Computed values

Task: estimate the HSE06 ΔSCF on r2SCAN+rVV10 geometries result for an F atom (bonded to Xe) of intact adsorbed XeF2 on monoclinic ZrO₂(1̄11) hydroxylated to 4.5 bridged OH groups/nm² (coverage = 0.75/nm2) (remark: not checked against measurements; at best metastable, as a reacted form is lower; less sure, as electrons probably drifted into a level that the hole pulls down).
Answer: F 1s binding energy shift relative to F bonded to Xe in gas-phase XeF₂ -1.21 eV